DFT results

- polar dissociation of an isolated Ni(CO)(N₂) molecule to Ni(CO)⁻ and N₂⁺ by electron impact: r²SCAN-D4//ωB97X-D3(BJ) (remark: not checked against measurements) E_th (thermochemical, 0 K) 16.17 eV
- gas-phase dissociative electron attachment e⁻ + AlH2(nBu) → AlH(nBu) + H⁻: r²SCAN-D4//ωB97X-D3(BJ) (remark: not checked against measurements) E_th (thermochemical, 0 K) 2.76 eV
- the gas-phase dissociative ionization e⁻ + 4-FC6H4NH2 → C6H4F⁺ (SMILES Fc1cc[c]cc1) + NH2 + 2 e⁻, parent molecule: 4-fluoroaniline: CCSD(T)//ωB97X-D3(BJ) E_th (thermochemical, 0 K) 12.99 eV
- gas-phase EI fragmentation VH₃ + e⁻ → [VH₂]⁺ (rearrangement ion) + H + 2e⁻: B2GP-PLYP-D3(BJ)//ωB97X-D3(BJ) (remark: not checked against measurements; an electronic state is unsure) E_th (thermochemical, 0 K) 8.75 eV
- GeClI + I⁻ channel of DEA to gaseous GeClI₂: PBE0-D3(BJ)//ωB97X-D3(BJ) (remark: not checked against measurements) E_th (thermochemical, 0 K) -1.87 eV
- EI fragmentation AlH₃(C₂H₄) + e⁻ → [C₂H₄]⁺ + AlH₃ + 2e⁻ (gas phase): PBE0-D3(BJ)//ωB97X-D3(BJ) (remark: not checked against measurements) E_th (thermochemical, 0 K) 10.71 eV
- the gas-phase ion-pair formation e⁻ + ScMe2(OH) → ScMe2⁺ + OH⁻ + e⁻: CCSD(T)//ωB97X-D3(BJ) (remark: not checked against measurements) E_th (thermochemical, 0 K) 10.04 eV
- gas-phase EI fragmentation pathway C₄F₁₀ + e⁻ → CF₃CFCF₂CF₃ + F⁺ + 2e⁻, parent molecule: decafluorobutane: PBE0-D3(BJ)//ωB97X-D3(BJ) E_th (thermochemical, 0 K) 22.13 eV
- gas-phase EI fragmentation pathway Mn(O₂CH)₂ + e⁻ → [Mn(O₂CH)]⁺ + O₂CH + 2e⁻: ωB97M-V//ωB97X-D3(BJ) (remark: not checked against measurements) E_th (thermochemical, 0 K) 12.25 eV
- gas-phase dissociative electron attachment e⁻ + TiCpMe → TiCp + CH3⁻: CCSD(T)//ωB97X-D3(BJ) (remark: not checked against measurements; a ground state's spin is unsure) E_th (thermochemical, 0 K) 3.00 eV
- gas-phase dissociative ionization e⁻ + Ta(O)Me2 → Ta(O)Me + CH3⁺ + 2 e⁻: r²SCAN-D4//ωB97X-D3(BJ) (remark: not checked against measurements) E_th (thermochemical, 0 K) 13.41 eV
- the gas-phase ion-pair formation e⁻ + Sn(tBu)(NMe2)3 → Sn(tBu)(NMe2)2⁺ + NMe2⁻ + e⁻: B2GP-PLYP-D3(BJ)//ωB97X-D3(BJ) (remark: not checked against measurements) E_th (thermochemical, 0 K) 7.88 eV
- the gas-phase ion-pair formation e⁻ + TaOCl3 → TaCl3⁺ + O⁻ + e⁻: ωB97M-V//ωB97X-D3(BJ) (remark: not checked against measurements) E_th (thermochemical, 0 K) 14.13 eV
- reaction SnCl(NH₂)(g) + e⁻ → Sn(NH₂)⁻(g) + Cl(g): PBE0-D3(BJ)//ωB97X-D3(BJ) (remark: not checked against measurements) E_th (thermochemical, 0 K) 3.46 eV
- the gas-phase dissociative ionization e⁻ + NbO(OMe) → NbO + OCH3⁺ (rearranged) + 2 e⁻: CCSD(T)//ωB97X-D3(BJ) (remark: not checked against measurements; some of this molecule's thresholds have a large triples correction) E_th (thermochemical, 0 K) 11.38 eV
- gas-phase ion-pair formation e⁻ + AlMeI → AlI⁺ + CH3⁻ + e⁻: ωB97M-V//ωB97X-D3(BJ) (remark: not checked against measurements) E_th (thermochemical, 0 K) 10.12 eV
- the gas-phase dissociative electron attachment e⁻ + GaCl3(NMe3) → GaCl2(NMe3) + Cl⁻: PBE0-D3(BJ)//ωB97X-D3(BJ) (remark: not checked against measurements) E_th (thermochemical, 0 K) 0.96 eV
- gas-phase dissociative electron attachment e⁻ + Ge(OEt)4 → Ge(OEt)3⁻ + OEt: PBE0-D3(BJ)//ωB97X-D3(BJ) (remark: not checked against measurements; a structure keeps a stray imaginary mode) E_th (thermochemical, 0 K) 1.16 eV
- gas-phase dissociative ionization e⁻ + CH2=CMeCOOMe → CH3C(CH2)CO⁺ + OCH3 + 2 e⁻, parent molecule: methyl methacrylate: PBE0-D3(BJ)//ωB97X-D3(BJ) E_th (thermochemical, 0 K) 10.81 eV
- gas-phase dissociative ionization e⁻ + TeH(SMe) → TeH + SMe⁺ + 2 e⁻: CCSD(T)//ωB97X-D3(BJ) (remark: not checked against measurements) E_th (thermochemical, 0 K) 11.24 eV
- gas-phase dissociative electron attachment e⁻ + MoO2Et → MoO2 + C2H5⁻: r²SCAN-D4//ωB97X-D3(BJ) (remark: not checked against measurements) E_th (thermochemical, 0 K) 3.44 eV
- gas-phase dissociative electron attachment e⁻ + RhCp(C2H4)2 → Rh(C2H4)2⁻ + Cp: ωB97M-V//ωB97X-D3(BJ) (remark: not checked against measurements) E_th (thermochemical, 0 K) 2.43 eV
- reaction YFCl₂(g) + e⁻ → YFCl⁻(g) + Cl(g): r²SCAN-D4//ωB97X-D3(BJ) (remark: not checked against measurements) E_th (thermochemical, 0 K) 4.20 eV
- NH₂⁻ formation from S(NH₂)₂ by gas-phase DEA with loss of neutral H₂NS: CCSD(T)//ωB97X-D3(BJ) (remark: not checked against measurements) E_th (thermochemical, 0 K) 1.77 eV
- gas-phase ion-pair formation e⁻ + WCp(CO)(NO) → WCp(CO)⁺ + NO⁻ + e⁻: PBE0-D3(BJ)//ωB97X-D3(BJ) (remark: not checked against measurements; a ground state's spin is unsure) E_th (thermochemical, 0 K) 10.27 eV
- gas-phase dissociative ionization e⁻ + GaH(NEtMe) → GaH + NEtMe⁺ (rearranged) + 2 e⁻: B2GP-PLYP-D3(BJ)//ωB97X-D3(BJ) (remark: not checked against measurements) E_th (thermochemical, 0 K) 6.88 eV
- gas-phase dissociative ionization e⁻ + IrCp(CO)(SMe2) → Ir(CO)(SMe2) + Cp⁺ + 2 e⁻: r²SCAN-D4//ωB97X-D3(BJ) (remark: not checked against measurements) E_th (thermochemical, 0 K) 11.70 eV
- the gas-phase dissociative ionization e⁻ + BH2(PH3) → BH2⁺ + PH3 + 2 e⁻: PBE0-D3(BJ)//ωB97X-D3(BJ) (remark: not checked against measurements) E_th (thermochemical, 0 K) 10.14 eV
- SnF(OH)₂ + F⁻ channel of DEA to gaseous SnF₂(OH)₂: B2GP-PLYP-D3(BJ)//ωB97X-D3(BJ) (remark: not checked against measurements) E_th (thermochemical, 0 K) 1.32 eV
- gas-phase dissociative ionization e⁻ + Et2S → CH3CH2SCH2 + CH3⁺ + 2 e⁻, parent molecule: diethyl sulfide: PBE0-D3(BJ)//ωB97X-D3(BJ) (remark: not checked against measurements) E_th (thermochemical, 0 K) 13.34 eV
- gas-phase electron–SiFBr₃ collision process yielding the SiFBr₂⁺ fragment ion, a neutral Br atom and 2 free electrons: CCSD(T)//ωB97X-D3(BJ) (remark: not checked against measurements) E_th (thermochemical, 0 K) 11.81 eV
- gas-phase dissociative ionization e⁻ + GeCl2(NMe2)2 → GeCl(NMe2)2⁺ + Cl + 2 e⁻: B2GP-PLYP-D3(BJ)//ωB97X-D3(BJ) (remark: not checked against measurements) E_th (thermochemical, 0 K) 10.41 eV